| formula | symmetry | case | theory | result |
|---|---|---|---|---|
| Sn₅La₁₂Se₂₈ | P1, no. 1 | (111) surface plane | r2SCAN+rVV10 | surface energy per unit area 0.6 J m⁻² |
| CdAlSbTe | R3m | - | r2SCAN+rVV10 | E_form of the lowest-energy stoichiometric antisite pair 0.34 eV |